{"compound": "bilayer of ZrSSe (S-Zr-Se from the bottom) in AbC AcB stacking", "system": "site letters run upward through the stack, cations lowercase and anions uppercase", "method": "r2SCAN+rVV10", "remark": "not checked against measurements", "change in electrostatic potential from the bottom vacuum to the top vacuum [mV]": -88.5, "net electron gain of the top layer from the bottom layer [×10¹² cm⁻²]": -0.93}
{"compound": "dimerized Si(100) (2×1) fully covered by OH/H pairs, one per dimer, with the OH groups in line along one side of the row", "system": "F atom (in a molecule with no bond to the surface; bonded to Cl) of intact adsorbed ClF3, surface coverage 0.85 nm⁻²", "method": "HSE06 ΔSCF on r2SCAN+rVV10 geometries", "remark": "not checked against measurements; the surface is metastable, as it has a lower form; at best metastable, as a reacted form is lower; less sure, as electrons probably drifted into a level that the hole pulls down; a charge-transfer final state, so the main line may lie higher", "EB(F 1s) − EB(F 1s of gaseous ClF3, site bonded to Cl at 1.61 Å) [eV]": -5.43}
{"compound": "cubic BAs", "system": "I replacing As", "method": "HSE", "shortest I–B bond length, q = +1 [angstrom]": 2.28, "displacement of I from the lattice site in charge state +1 [angstrom]": 0.06, "shortest I–B bond length, q = 0 [angstrom]": 2.28, "displacement of I from the lattice site in charge state 0 [angstrom]": 0.16}
{"compound": "substitutional nitrogen (N_O) with additional fluorine near the a-HfO2/a-In2O3 heterointerface", "system": "a-In2O3 side of interface 1, d = 0.6 Å", "method": "HSE", "remark": "one site in one model; its depth differs with its charge", "total spin magnetic moment (q = -2) [Bohr magnetons]": 0.00}
{"compound": "theta-Al2O3", "system": "Hf replacing Al, Al site with O coordination number 6 and average bond distance 1.93 Å, supercell moment 1 μB for charge 0, 0 μB for charge -1", "method": "HSE06 + one-dimensional multiphonon theory", "remark": "such values missed their lab check badly, and real capture can be far faster", "direct NMP electron capture cross section, 300 K, charge state 0 [cm²]": 1.6e-15, "direct NMP electron capture cross section, 150 K, charge state 0 [cm²]": 5.7e-16, "direct NMP electron capture cross section, 450 K, charge state 0 [cm²]": 3.2e-15, "Cn (300 K, direct multiphonon capture, defect charge q = 0 before capture) [cm³/s]": 3.1e-08, "activation energy of the electron capture cross-section near 300 K, charge state 0 [eV]": 0.04}
{"compound": "Os3(CO)10ClH(s)", "system": "molecular solid, P-1, 2 f.u. per primitive cell", "method": "rev-vdW-DF2", "smallest intermolecular C–C separation [angstrom]": 3.45, "smallest intermolecular Os–Cl separation [angstrom]": 4.15}
{"compound": "orthorhombic MgZnO2", "space_group": "Pmc2_1", "system": "Pd at an interstitial site, alloy with ordered site occupancies", "method": "r²SCAN", "remark": "this charge state isn't settled", "Q_Bader(Pd), q = +2 [e]": 0.80}
{"compound": "gas-phase ion-pair formation e⁻ + SbH(tBu)2 → Sb(tBu)2⁺ + H⁻ + e⁻", "method": "PBE0-D3(BJ)//ωB97X-D3(BJ)", "remark": "not checked against measurements", "thermodynamic threshold energy at 0 K [eV]": 9.08}
{"compound": "the aqueous cleavage of the Si-Cl bond of Si(SiH3)3-Cl (a cluster model of silicon after a halogen's etch) by water", "system": "2 further explicit waters, in pure water, associative path", "method": "PBE0-D3(BJ)/SMD//B3LYP-D4", "remark": "this method missed its lab check; the change with temperature is unreliable", "log10(k_Eyring/s⁻¹) per bond at 80 °C in pure water": 6.7, "log10(k_Eyring/s⁻¹) per bond at 160 °C in pure water": 6.2}
{"compound": "monoclinic ZrO2", "space_group": "P21/c", "system": "Co on Zr's site, charge -1, spin 2, about C1 symmetry, nucleus: O with 1 Co at 1.89 Å and 2 Zr at 2.06 to 2.16 Å, 1.89 Å from the atom with the most spin", "method": "DD-PBE0 on HSE06 geometries", "¹⁷O A_iso [MHz]": -18.8, "axial component of the ¹⁷O hyperfine tensor, (A∥ − A_iso)/2 [MHz]": -4.07, "nuclear quadrupole coupling constant of ¹⁷O [MHz]": -2.44, "Voronoi spin population of the atom [electrons]": 0.220}
{"compound": "amorphous In-Ga-Zn oxide (In:Ga:Zn = 1:1:2)", "system": "O atom (bonded to 2 In and 2 Zn; 3.63 Å from the defect) at two interstitial H from a split H2 (charge 0; as one H on metal and a hydroxyl; the metals nearest to either H are Zn at 1.6 Å, Zn at 2.5 Å, In at 2.6 Å, In at 2.6 Å and In at 2.8 Å)", "method": "LAK on r2SCAN geometries", "remark": "such values missed their lab check; a learned potential made the glass", "oxygen-17 quadrupolar coupling C_Q [MHz]": -1.71}
{"compound": "the aqueous oxidation of the Ge-Ge bond of Ge(GeH3)2(OH)-GeH3 (a cluster model of germanium) by H2O2 with NH3", "system": "3 further explicit waters, etchant at 1 mol/L, its parts already together, multistep oxidation", "method": "ωB97M-V/SMD//B3LYP-D4", "remark": "this method missed its lab check", "electronic energy of the reactant complex relative to the isolated reactants [kJ/mol]": -42.8, "ΔE_elec of TS1 (Ge–O formation, H transfer) vs. separated reactants [kJ/mol]": -17.7, "relative electronic energy of the adduct intermediate (separated reactants set to zero) [kJ/mol]": -17.7, "SCF energy of TS2 relative to the separated reactants, Ge-O bond making, Ge-Ge and O-O bond rupture with H transfer [kJ/mol]": 45.4, "ΔE_elec of the product complex vs. separated reactants [kJ/mol]": -409.7}
{"compound": "the aqueous cleavage of the Sc-N bond of ScCl2(H2O)-NHSc(OH)2(H2O) (a cluster model of ScN) by HF2⁻", "system": "3 further explicit waters, etchant at 1 mol/L, a path on which the metal first binds the new group", "method": "PBE0-D3(BJ)/SMD//B3LYP-D4", "remark": "this method missed its lab check; the change with temperature is unreliable; rough, as its top isn't a saddle; the metal has fewer neighbors than in many solids, so may react far more easily than its film; the metal may hold too few waters; ωB97M-V's barriers on metals are below measured ones; forms with a further bridge, which can be much lower, were left out", "lg(k/s⁻¹) per bond from Eyring theory at 80 °C and c(etchant) = 1 mol/L": 5.4}
{"compound": "GaAl3P4", "space_group": "P-43m", "system": "N on P's site, an ordered alloy, with the pure elements as reservoirs", "method": "rev-vdW-DF2 with HSE06 band edges", "remark": "not checked against measurements", "formation energy with the Fermi level at midgap [eV]": -0.08, "favored charge state for the Fermi level at the gap center [e]": 0.00}
{"compound": "free-standing (110)-cut slab of CaF₂-type CeO2 (Fm-3m) containing 8 cation planes", "system": "1 × (2 N replacing 3 O) per surface in a 42 Å² cell", "method": "r2SCAN+rVV10", "remark": "not checked against measurements", "cation layer 1 effective coordination number (layers numbered from the surface, mean of top and bottom)": 4.9, "cation layer 2 effective coordination number (layers numbered from the surface, mean of top and bottom)": 7.0, "cation layer 3 effective coordination number (layers numbered from the surface, mean of top and bottom)": 7.8, "cation layer 4 effective coordination number (layers numbered from the surface, mean of top and bottom)": 7.9}
{"compound": "gas-phase addition Mo((CH3)3CN)2Cl2 + BH3 → MoH(BH2NC(CH3)3)((CH3)3CN)Cl2", "method": "transition-state theory with Eckart tunneling on PBE0-D3(BJ)//ωB97X-D3(BJ)", "remark": "not checked against measurements; in ωB97M-V at 300 °C it's limited by collisions, so only an upper bound; overstated, as the saddle lies below the reactants; may be far slower at low pressure", "log10 of the high-pressure-limit rate constant (cm³ molecule⁻¹ s⁻¹) at 100 °C": -9.2, "log10 of the high-pressure-limit rate constant (cm³ molecule⁻¹ s⁻¹) at 200 °C": -9.2, "log10 of the high-pressure-limit rate constant (cm³ molecule⁻¹ s⁻¹) at 300 °C": -9.1, "log10 of the high-pressure-limit rate constant (cm³ molecule⁻¹ s⁻¹) at 400 °C": -9.1}